DFT results

Q: What does HSE06 ΔSCF on r2SCAN geometries give for a Ga atom (neighbours O at 1.83, 1.88 and 1.96 Å; H at 1.52 Å; nearest metal In at 3.08 Å; 1.52 Å from the defect) at an O vacancy holding two H (charge 0; as two H on metals; the missing O was bonded to 2 In and 1 Ga; nearest metals Ga at 1.8 Å, In at 2.3 Å, Zn at 2.8 Å, In at 2.9 Å and Zn at 3.5 Å) in a-InGaZnO4 cooled at a rate of 270 × 10¹² K/s (remark: not checked against measurements; a learned potential made the glass; includes a lasting rearrangement of the glass)?
A: The ΔBE(Ga 2p) relative to the Ga mean in the defect-free film is -0.13 eV.